First-principles data

r2SCAN+D3(BJ)-ATM predicts that C₆H₄F₄Br₂As₂ (P-1, #2) has a static dielectric constant of 3.3. r²SCAN gives Zr₂Ti₄GeAs₂ (Amm2, #38) (+3% biaxial strain in the (001) plane, other dimensions held) (remark: doubtful: the average over energy may be far from the value at the Fermi level itself, and can even change the other way) a density of states within about 0.2 eV of the Fermi level of 0.438 states/eV per atom.